{"formula": "YAu3Ga3", "sg": "P2_1/m, No. 11", "xc": "DFT-r2SCAN", "worst-axis resistivity scaling figure of merit ρ0 × λ [×10⁻¹⁶ Ω m²]": 32.3}
{"formula": "La6Bi3As2Te", "sg": "C2/m, No. 12", "xc": "r2SCAN+rVV10", "elastic constant C46 [GPa]": -9.6}